First-principles data

LAK on r²SCAN geometries run on Te-doped Si3Ge (P-4m2, 6.25% of Ge sites substituted, 7.5×10²⁰ cm⁻³), ordered alloy, periodic array of neutral dopants, at the undoped r2SCAN lattice, no spin-orbit coupling (remark: not checked against measurements) finished: energy of the conduction valley at 0.33 of the way from Γ to Z relative to the band edge (undoped host) = 0.156 eV, change on doping in the energy of the conduction valley at 0.33 of the way from Γ to Z relative to the band edge = 0.136 eV